TlAuNBi (space group R3m), at 3 GPa by PBE+D3(BJ) => DOS at the Fermi level 0.656 states/eV per atom, average Fermi velocity 6.703 10⁵ m/s
YHfZr$_{3}$AlN$_{2}$ (space group P3m1) by optB88-vdW => DOS at the Fermi level 0.627 states/eV per atom
Ta$_{5}$Nb (space group P2/m), +2.4% uniaxial strain along [001] by DFT (r2SCAN) => DOS at the Fermi level 1.254 states/eV per atom, total energy per atom referenced to zero strain 5.457 meV atom⁻¹, uniaxial stress (+ tensile, − compressive) 4.071 GPa
AuSbS$_{2}$ (space group C2/m), at 4 GPa by DFT (PBE) => DOS at the Fermi level 0.235 states/eV per atom
FePd3 (space group Pm-3m), on the lattice of FeNi3 by revPBE => DOS at the Fermi level 0.863 states/eV per atom, average Fermi velocity 3.011 10⁵ m/s, spin polarisation in the vicinity of the Fermi level -49.97 %, maximum atom-resolved spin moment 2.960 Bohr magnetons [measured: unstrained FePd3 (Cu3Au type, Pm-3m): ordered moment = 2.86 μB (for Fe)]
L10 NiFe, at 15 GPa by DFT (LDA) => DOS at the Fermi level 0.888 states/eV per atom, average Fermi velocity 3.361 10⁵ m/s, spin polarisation in the vicinity of the Fermi level 13.09 %, maximum atom-resolved spin moment 2.115 Bohr magnetons [measured: Fe0.5Ni0.5 (alloy, Fm-3m) at ambient pressure: ordered moment = 2.54 μB (single crystal, for Fe, 300 K, disordered, neutron scattering)]
WC-type TaN, +2.4% biaxial strain in the (0001) plane by DFT (PBE) => DOS at the Fermi level 0.036 states/eV per atom, total energy per atom referenced to zero strain 29.09 meV atom⁻¹, average in-plane stress (σ$_{xx}$ + σ$_{yy}$)/2 (tensile > 0) 17.04 GPa
SnSb2O4 (space group R-3m) by r²SCAN+D3(BJ) => DOS at the Fermi level 0.161 states/eV per atom